Simulation summary

| formula | case | functional | remark | binding energy (positive if bound) relative to interstitial H 4.4 Å into the amorphous Al2O3 (Fermi level at mid-gap of InP) [eV] |
|---|---|---|---|---|
| O vacancy with extra H near the In-terminated InP(001)/Al2O3 interface | 0.1 Å into the amorphous Al2O3 from interface 1, the upper cation-terminated (001) face of InP against Al2O3 | HSE06 | one site in one model; includes a wider rearrangement of the stack; the passivant doesn't stay bonded at the defect; a nearby site is lower; a lower state of another sort isn't counted; not checked against measurements | -0.05 |